DFT results

rev-vdW-DF2 gives the reaction Ru(C2H5)Cp(CO)2* + O* → Ru(C2H5)Cp(CO)* + CO2* on Ru(0001) precovered with 5.0 O per nm² (1.59 nm² cell) (remark: this method missed its lab check on clean surfaces' barriers; the barrier may be too low, as DFT didn't follow the whole path; DFT didn't follow the whole path) a reaction barrier referenced to the separately adsorbed reactants of 1.42 eV. ωB97M-V//PBE0-D3(BJ) predicts that the gas-phase reaction VCl4 + H2O → VCl3(OH) + HCl (remark: not checked against measurements) has an enthalpy change of the reaction at 298 K of 2.9 kJ mol⁻¹, a Gibbs free energy of reaction at 298 K and 1 bar of -1 kJ mol⁻¹, a Gibbs free energy of reaction at 500 K and 1 bar of -4 kJ mol⁻¹ and a Gibbs free energy of reaction at 700 K and 1 bar of -8 kJ mol⁻¹. PBEsol + Landauer transport predicts that the B-decorated Σ3(110) twist GB in bcc-Mo (interstitial, 2.37 solute atoms per nm²) (remark: the same calculation in r2SCAN missed its lab check on pure metals' clean boundaries; may not be converged) has a solute-induced increase in specific grain boundary resistance of 0.049 fΩ m², an areal resistance of 0.790 fΩ m², a mean electron reflectivity of 48.6 % and a conductance per area from the Landauer formula of 0.6154 ×10¹⁵ S/m². PBEsol on HSE06 geometries gives the F_i–Au_Si pair in silicon-I (charge -1, spin 1/2, about Cs symmetry, nucleus: Si with 4 Si at 2.34 to 2.36 Å, 7.75 Å from the atom with the most spin, mean of 2 alike) (remark: a mean over unlike nuclei or directions; sensitive to the k-mesh) a ∫(ρ↑ − ρ↓) dV over the atom's Voronoi cell of 0.017 electrons.